La$_{2}$Lu$_{2}$SiGeO in Cmmm | SevenNet-l3i5 (machine-learned potential) | shear modulus (VRH average) 33.59 GPa | Young's modulus E in the Hill approximation 90.11 GPa | maximum zone-centre phonon frequency ω$_{max}$ of the modelled cell 327.8 cm-1 | configurational energy (I4mm ordering taken as zero) 0.727 meV per atom | Hill-averaged Poisson ratio 0.342 | polycrystalline longitudinal sound velocity 4.282 km s⁻¹
TaCoPtAl$_{5}$ in Pmm2, keeping the TaCoNiAl$_{5}$ lattice | MACE-MPA-0 (machine-learned potential) | shear modulus (VRH average) 75.14 GPa | Young's modulus E in the Hill approximation 199.9 GPa | Hill-averaged Poisson ratio 0.331 | polycrystalline longitudinal sound velocity 5.915 km s⁻¹ | transverse elastic wave velocity in the polycrystal 2.976 km s⁻¹ | Θ$_{D}$ (elastic) 412.8 K
LaKF4 in P4/mmm | GGA-PBEsol | shear modulus (VRH average) 28.81 GPa | Young's modulus E in the Hill approximation 74.12 GPa | elastic stiffness coefficient c$_{11}$ 126.8 GPa | elastic stiffness coefficient c$_{12}$ 43.54 GPa | elastic stiffness coefficient c$_{13}$ 30.33 GPa
FeNi5 in Cmmm | PET-OMat-S (machine-learned potential) | shear modulus (VRH average) 97.44 GPa | Young's modulus E in the Hill approximation 248.6 GPa | Hill-averaged Poisson ratio 0.276 | polycrystalline longitudinal sound velocity 5.959 km s⁻¹ | transverse elastic wave velocity in the polycrystal 3.316 km s⁻¹ | Θ$_{D}$ (elastic) 495.7 K
Ni5CdP in P4/mmm, on the lattice of Ni5InP | SevenNet-l3i5 (machine-learned potential) | shear modulus (VRH average) 50.96 GPa | Young's modulus E in the Hill approximation 138.7 GPa | elastic stiffness coefficient c$_{11}$ 220.6 GPa | elastic stiffness coefficient c$_{12}$ 143.9 GPa | elastic stiffness coefficient c$_{13}$ 132.7 GPa | elastic stiffness coefficient c$_{33}$ 238.0 GPa
InSbO4 in Cmmm | SG4 | shear modulus (VRH average) 75.18 GPa | Young's modulus E in the Hill approximation 197.1 GPa | Hill-averaged Poisson ratio 0.311 | polycrystalline longitudinal sound velocity 6.397 km s⁻¹ | transverse elastic wave velocity in the polycrystal 3.350 km s⁻¹
Sn3SSeTe in Cm | GGA-PBEsol | shear modulus (VRH average) 29.85 GPa | Young's modulus E in the Hill approximation 74.55 GPa | Hill-averaged Poisson ratio 0.249 | polycrystalline longitudinal sound velocity 3.818 km s⁻¹ | transverse elastic wave velocity in the polycrystal 2.208 km s⁻¹ | Θ$_{D}$ (elastic) 243.6 K
Hf$_{2}$TaRu in P4/mmm | MACE-MPA-0 (machine-learned potential) | shear modulus (VRH average) 54.02 GPa | Young's modulus E in the Hill approximation 146.8 GPa | elastic stiffness coefficient c$_{11}$ 254.2 GPa | elastic stiffness coefficient c$_{12}$ 129.9 GPa | elastic stiffness coefficient c$_{13}$ 136.2 GPa | elastic stiffness coefficient c$_{33}$ 241.6 GPa
Li$_{2}$GeO$_{3}$ (lithium metagermanate) in Cc | rigid-ion Morse (force field) | shear modulus (VRH average) 31.19 GPa | Young's modulus E in the Hill approximation 80.81 GPa | Hill-averaged Poisson ratio 0.296 | polycrystalline longitudinal sound velocity 5.603 km s⁻¹ | transverse elastic wave velocity in the polycrystal 3.019 km s⁻¹ | Θ$_{D}$ (elastic) 452.8 K
Zr$_{6}$C$_{2}$N in P-31m | SevenNet-0 (machine-learned potential) (remark: doubtful: the cell is unstable against strain in DFT) | shear modulus (VRH average) 50.43 GPa | Young's modulus E in the Hill approximation 135.4 GPa | elastic stiffness coefficient c$_{11}$ 237.9 GPa | elastic stiffness coefficient c$_{12}$ 96.96 GPa | elastic stiffness coefficient c$_{13}$ 104.3 GPa | elastic stiffness coefficient c$_{33}$ 202.9 GPa
ordered In$_{0.8}$Al$_{0.2}$As$_{0.2}$Sb$_{0.8}$ in R3m | PET-OMat-S (machine-learned potential) | shear modulus (VRH average) 19.34 GPa | Young's modulus E in the Hill approximation 49.95 GPa | elastic stiffness coefficient c$_{11}$ 68.35 GPa | elastic stiffness coefficient c$_{12}$ 29.01 GPa | elastic stiffness coefficient c$_{13}$ 20.52 GPa | elastic stiffness coefficient c$_{33}$ 82.12 GPa
Ti$_{3}$Mo$_{5}$ in P4/mmm | PET-MAD-S 1.6 (machine-learned potential) | shear modulus (VRH average) 55.10 GPa | Young's modulus E in the Hill approximation 148.1 GPa | ΔE (vs. Cmmm phase) -46.67 meV per atom | Hill-averaged Poisson ratio 0.344 | polycrystalline longitudinal sound velocity 5.343 km s⁻¹ | transverse elastic wave velocity in the polycrystal 2.608 km s⁻¹
SrBa$_{2}$YTe$_{4}$ in P2/m | MACE-MPA-0 (machine-learned potential) | shear modulus (VRH average) 21.65 GPa | Young's modulus E in the Hill approximation 54.12 GPa | Hill-averaged Poisson ratio 0.250 | polycrystalline longitudinal sound velocity 3.515 km s⁻¹ | transverse elastic wave velocity in the polycrystal 2.030 km s⁻¹ | Θ$_{D}$ (elastic) 199.6 K
NaBaCdBi in F-43m | GGA-PBEsol | shear modulus (VRH average) 11.33 GPa | Young's modulus E in the Hill approximation 29.73 GPa | elastic stiffness coefficient c$_{11}$ 42.04 GPa | elastic stiffness coefficient c$_{12}$ 18.40 GPa | elastic stiffness coefficient c$_{44}$ 11.02 GPa
Sc$_{5}$Co$_{4}$In in P4/mmm | r2SCAN meta-GGA | shear modulus (VRH average) 59.70 GPa | Young's modulus E in the Hill approximation 147.2 GPa | elastic stiffness coefficient c$_{11}$ 183.9 GPa | elastic stiffness coefficient c$_{12}$ 35.93 GPa | elastic stiffness coefficient c$_{13}$ 60.02 GPa | elastic stiffness coefficient c$_{33}$ 147.6 GPa
Ti3MoAl2 in P-3m1 | PET-OMAD-S (machine-learned potential) | shear modulus (VRH average) 49.73 GPa | Young's modulus E in the Hill approximation 132.8 GPa | elastic stiffness coefficient c$_{11}$ 215.9 GPa | elastic stiffness coefficient c$_{12}$ 116.2 GPa | elastic stiffness coefficient c$_{13}$ 75.57 GPa | elastic stiffness coefficient c$_{33}$ 244.4 GPa